Simulation summary

compound; method; volume [Å³ per atom]
Ruddlesden-Popper Ba₄Pb₃O₁₀; MACE-MPA-0 (machine-learned potential); 17.3